Computed values

With our DFT code (PBE), we obtain for the Σ5(310) grain boundary in niobium with segregated carbon a grain boundary energy per unit area of 0.691 J m⁻², a solute segregation energy of -1.16 eV per solute, an embrittling potency of -1.01 eV per solute and a segregation energy of the least strongly bound solute atom of -1.16 eV.
With our DFT code (PBE), we obtain for Nb Σ5(210) with two B a grain boundary energy per unit area of -0.762 J m⁻², a solute segregation energy of -1.61 eV per solute and an embrittling potency of -0.953 eV per solute.
With VASP (PBEsol), we obtain for W Σ5(210) with B and Ni a grain boundary energy per unit area of -2.24 J m⁻², a work of separation of 6.35 J m⁻² and a GB excess volume of 0.914 Å.
With VASP (PBEsol), we obtain for Mo Σ5(210) grain boundary with two B atoms a grain boundary energy per unit area of -3.26 J m⁻², an embrittling potency of -0.809 eV per solute and a GB excess volume of 0.730 Å.
With VASP (PBEsol), we obtain for a Σ3(112) Nb boundary containing both B and C solutes a grain boundary energy per unit area of -0.259 J m⁻², a solute segregation energy of -0.423 eV per solute and an embrittling potency of 0.014 eV per solute.
With our DFT code (PBE), we obtain for W Σ3(112) with two C a grain boundary energy per unit area of -1.56 J m⁻² and a GB excess volume of 0.462 Å.
Calculations on the Σ5(210) grain boundary in vanadium with segregated phosphorus with our DFT code (PBE) yield a grain boundary energy per unit area of 0.040 J m⁻², a solute segregation energy of -1.42 eV per solute, an embrittling potency of -0.219 eV per solute and a segregation energy of the least strongly bound solute atom of -1.42 eV.
Calculations on the Σ5(310) grain boundary in platinum with segregated boron with VASP (PBEsol) yield a grain boundary energy per unit area of 0.490 J m⁻², an embrittling potency of 0.070 eV per solute, a segregation energy of the least strongly bound solute atom of -0.878 eV and a GB excess volume of 0.615 Å.
With our DFT code (PBE), we obtain for the Al Σ5(210) grain boundary co-doped with Ga and Ni a grain boundary energy per unit area of 0.096 J m⁻², a solute segregation energy of -0.482 eV per solute and a GB excess volume of 1.07 Å.
Calculations on Al Σ11(113) with two C with PBE yield a grain boundary energy per unit area of -0.288 J m⁻², a solute segregation energy of -0.595 eV per solute, a segregation energy of the least strongly bound solute atom of -0.682 eV and a GB excess volume of 0.288 Å.
Calculations on the Fe Σ5(310) grain boundary co-doped with B and Zr with VASP (PBEsol) yield a grain boundary energy per unit area of -0.899 J m⁻², a solute segregation energy of -1.94 eV per solute and a GB excess volume of 1.04 Å.
Calculations on the Σ5(310) grain boundary in gold with segregated zirconium with PBE yield a grain boundary energy per unit area of 0.108 J m⁻², a work of separation of 1.56 J m⁻², a segregation energy of the least strongly bound solute atom of -0.539 eV and a GB excess volume of 1.18 Å.
Calculations on Al Σ5(310) with Ag and Mg with PBE yield a grain boundary energy per unit area of -0.060 J m⁻², a work of separation of 1.71 J m⁻², a solute segregation energy of -0.419 eV per solute and a segregation energy of the least strongly bound solute atom of -0.345 eV.
With VASP (PBEsol), we obtain for V Σ3(112) with S a grain boundary energy per unit area of -0.172 J m⁻², a solute segregation energy of -0.439 eV per solute, a segregation energy of the least strongly bound solute atom of -0.439 eV and a GB excess volume of 0.421 Å.
Calculations on the Σ5(310) grain boundary in iridium with segregated yttrium with VASP (PBEsol) yield a grain boundary energy per unit area of -0.125 J m⁻², a solute segregation energy of -2.87 eV per solute, a segregation energy of the least strongly bound solute atom of -2.87 eV and a GB excess volume of 1.17 Å.
With our DFT code (PBE), we obtain for W Σ5(310) grain boundary with two B atoms a grain boundary energy per unit area of -2.03 J m⁻², an embrittling potency of -0.822 eV per solute and a GB excess volume of 0.469 Å.